| formula | system | functional | remark | result |
|---|---|---|---|---|
| amorphous In-Ga oxide (In:Ga = 1:5) | 60 Ga atoms, defect-free, quenched sample 5 | DFT-r2SCAN | such values missed their lab check; a learned potential made the glass | mean size of the quadrupole coupling C_Q of ⁷¹Ga (over all) 17.5 MHz; mean size of the quadrupole coupling C_Q of ⁷¹Ga (over the 34 bonded to 4 O) 17.2 MHz; mean size of the quadrupole coupling C_Q of ⁷¹Ga (over the 25 bonded to 5 O) 17.1 MHz |
| amorphous In-Ga-Zn oxide (In:Ga:Zn = 3:1:1) | 14 Ga atoms, defect-free, quenched sample 5 | DFT-r2SCAN | such values missed their lab check; a learned potential made the glass | mean size of the quadrupole coupling C_Q of ⁷¹Ga (over all) 16.3 MHz; mean size of the quadrupole coupling C_Q of ⁷¹Ga (over the 9 bonded to 4 O) 18.8 MHz; mean size of the quadrupole coupling C_Q of ⁷¹Ga (over the 4 bonded to 5 O) 12.8 MHz |
| amorphous In-Ga oxide (In:Ga = 1:1) | 36 Ga atoms, defect-free, quenched sample 8 | DFT-r2SCAN | such values missed their lab check; a learned potential made the glass | mean size of the quadrupole coupling C_Q of ⁷¹Ga (over all) 17.1 MHz; mean size of the quadrupole coupling C_Q of ⁷¹Ga (over the 20 bonded to 4 O) 17.1 MHz; mean size of the quadrupole coupling C_Q of ⁷¹Ga (over the 16 bonded to 5 O) 17.0 MHz |